According to SCAN, CoV3Hf2 [R-3m] (at 5 GPa) has a near-Fermi-level density of states (DOS, window half-width ≈ 0.2 eV) of 0.730 states/eV per atom.
At the DFT (r2SCAN) level, Al2Cr3MoC2 [P3m1] (biaxially strained by +1% in the (10-10) plane) shows a near-Fermi-level density of states (DOS, window half-width ≈ 0.2 eV) of 0.702 states/eV per atom, a strain energy Es of 3.155 meV atom⁻¹ and an average of the two in-plane principal stresses (tension taken as positive) of 4.269 GPa.
At the DFT-PBEsol level, AgRbCsSb [P21/m] shows a volume of 38.4 Å³/atom.
At the PET-OMat-S (machine-learned potential) level, MoBaPO6 [P312] shows a C44 of 40.35 GPa, a ν_VRH of 0.299, a longitudinal sound speed in the polycrystalline material of 6.045 km s⁻¹, a speed of sound (shear waves, polycrystal) of 3.236 km s⁻¹ and a Debye temperature ΘD from the average sound velocity of 444.8 K.
At the rev-vdW-DF2 level, GeAs4STe6 [P-3m1] (biaxially strained by +1% in the (0001) plane) shows a volume of 27.0 Å³/atom.
According to DFT-PBEsol, NbBaSb2 [R-3m] has a C13 of 53.18 GPa, a C33 of 105.2 GPa, a C44 of 53.44 GPa, a ν_VRH of 0.297, a longitudinal sound speed in the polycrystalline material of 3.828 km s⁻¹ and a speed of sound (shear waves, polycrystal) of 2.057 km s⁻¹.
At the DFT (r2SCAN) level, Ga3BAs4 [P3m1] shows a volume of 20.5 Å³/atom.
At the SevenNet-0 (machine-learned potential) level, SnGaO3 [P-31m] shows a volume of 15.3 Å³/atom.
At the hybrid DFT (HSE06) level, GaAlZn8 [C2/m] (biaxially strained by -1% in the (001) plane) (remark: doubtful: it relaxed to a cell whose proportions differ from the given one's by over 8%) shows a near-Fermi-level density of states (DOS, window half-width ≈ 0.2 eV) of 0.247 states/eV per atom, a strain energy Es of 1.372 meV atom⁻¹ and an average of the two in-plane principal stresses (tension taken as positive) of -1.398 GPa.
According to DFT-PBEsol, Be2Si2P3As [Pm] (ordered P1 structure with 50% unlike-atom pairs) has a volume of 17.1 Å³/atom.
At the PET-OMAD-S (machine-learned potential) level, ZrTa3Si2C6 [P3m1] shows an enthalpy of formation of 0.02 eV/atom.
At the DFT-PBEsol level, WSb2 [Pnnm] shows a calculated density of 10.50 g/cm^3, an average nearest-neighbor distance ⟨dNN⟩ of 2.742 Å, a cell length a of 6.448 Å, a lattice parameter b of 6.997 Å, a lattice constant c of 2.997 Å and an average nearest-neighbor distance at the 6-coordinate W site of 2.756 Å.
According to HSE06+D3(BJ), C14H4Te12 [P-1] (at 1.5 GPa) has a volume of 18.0 Å³/atom.
According to DFT (r2SCAN), FeV7 [I4/mmm] has a calculated density of 6.744 g/cm^3, an average nearest-neighbor distance ⟨dNN⟩ of 2.529 Å, a cell length a of 4.153 Å, a lattice constant c of 11.78 Å and an average nearest-neighbor distance at the 8-coordinate Fe site of 2.525 Å.
At the DFT (LDA) level, TiMoW2Te8 [P3m1] shows a near-Fermi-level density of states (DOS, window half-width ≈ 0.4 eV) of 0.273 states/eV per atom.
At the DFT-PBEsol level, LiGaMn2O6 [R3] (no spin) shows a volume of 8.8 Å³/atom.